DFT results

| Compound | Symmetry | Case | Method | Result | experiment |
|---|---|---|---|---|---|
| GeSe | R-3m | - | r2SCAN+D4 | density 4.53 g/cm^3; energy above the lowest-energy combination of other phases 70 meV atom⁻¹ | GeSe (Pnma): density 5.6 g/cm³ |
| NbSbO5 | P21/c | neutral O vacancy, O-rich | r²SCAN | formation energy E<sub>f</sub> 2.76 eV | - |
| CeCmO<sub>4</sub> | I4<sub>1</sub>/amd | - | r²SCAN | ΔH<sub>f</sub> -3.36 eV atom⁻¹ | - |
| Pd<sub>6</sub>Hg<sub>2</sub>B(111) | Fm-3m | - | r²SCAN | work function Φ 4.65 eV | - |
| MnFeCo<sub>4</sub>AlSi | P4/mmm | - | r²SCAN | maximum local moment m<sub>max</sub> 3.07 Bohr magnetons; saturation magnetic polarisation J<sub>s</sub> 1.31 T; absolute spin polarisation at the Fermi level 99 %; energy of the lowest non-ferromagnetic order relative to the ferromagnetic state 108 meV per magnetic atom | - |
| Li<sub>4</sub>Ca<sub>3</sub>Ge<sub>2</sub>N<sub>6</sub>(20-1) | C2/m | - | r2SCAN+rVV10 | γ<sub>surf</sub> 0.91 J/m^2 | - |
| Ac<sub>3</sub>Se<sub>4</sub>(332) | I-43d | - | r²SCAN | γ<sub>surf</sub> 0.62 J/m^2 | - |
| Sr<sub>9</sub>Bi<sub>2</sub>Te<sub>6</sub> | P-4m2 | - | r2SCAN+rVV10 | calculated energy gap 0.52 eV | - |
| ScZr<sub>2</sub>As | P4<sub>2</sub>/n | - | r2SCAN, with faces that a learned potential relaxed and DFT didn't | nanoparticle formation energy ΔE<sub>f</sub> at a size of 5 nm, using slab models relaxed only with a machine-learned interatomic potential -0.562 eV atom⁻¹ | - |
| Sr<sub>2</sub>LaAlO<sub>5</sub> | C2 | - | an estimate of Ce³⁺'s light (r2SCAN+U ΔSCF and a learned potential's force constants, scaled to measurement) | estimated E<sub>em</sub> (Ce³⁺, 5d→4f) 2.36 eV | - |
| ScTiC | F-43m | - | r²SCAN | G-modulus 64 GPa; elastic modulus 160 GPa | - |
| Be<sub>2</sub>TeO<sub>5</sub>(001) | C2/c | - | r²SCAN | γ<sub>surf</sub> 0.92 J/m^2 | - |
| Bi<sub>2</sub>OF<sub>4</sub>(010) | Cmcm | - | r2SCAN+rVV10 | depth of the valence band maximum below the vacuum level in semilocal DFT 8.24 eV; semilocal electron affinity χ = E<sub>vac</sub> − E<sub>C</sub> 5.04 eV | - |
| ZnInSbTe(122) | Pmn2<sub>1</sub> | - | r2SCAN+rVV10 | γ<sub>surf</sub> 0.50 J/m^2 | - |
| ZrWC2 | P63/mmc | - | r²SCAN | G-modulus 208 GPa; elastic modulus 510 GPa | - |
| Y<sub>2</sub>MgCu<sub>2</sub> | P4/mbm | - | r²SCAN | total magnetic moment per atom 0.00 Bohr magnetons per atom | - |
| Sc<sub>2</sub>TeS<sub>2</sub>(011) | Immm | - | r2SCAN+rVV10 | γ<sub>surf</sub> 0.51 J/m^2 | - |
| CdBeTe<sub>2</sub>(320) | Pca2<sub>1</sub> | - | r2SCAN+rVV10 | γ<sub>surf</sub> 0.43 J/m^2 | - |
| Ta7WSi16 | P222 | (311) surface | r²SCAN | γ<sub>surf</sub> 1.89 J/m^2 | - |
| CuSc<sub>7</sub>Zr<sub>4</sub>N<sub>12</sub> | R-3m | rich: N | r²SCAN | surface energy of the most stable facet and termination in the N-rich limit 1.34 J/m^2; electron work function for the energetically most favorable surface orientation and termination in the nitrogen-rich limit 3.62 eV | - |
| BaYB12 | P4/mmm | - | r2SCAN+rVV10 | bulk modulus B 168 GPa | - |
| Rb2CaSiO4 | Pca21 | - | HSE06 | calculated smallest direct gap 5.21 eV | - |
| Er<sub>2</sub>GeI<sub>2</sub> | R-3m | - | optB86b-vdW | V/N 31.2 Å³/atom | - |
| In(TeO<sub>4</sub>)(OH) | P-1 | - | r²SCAN | ΔH<sub>f</sub> -1.18 eV atom⁻¹ | - |